Computed values

GeO (Pmn21) was studied in LDA, where its lowest q = 0 optical phonon frequency ν_opt (minus sign if imaginary) equals 108.0 cm⁻¹.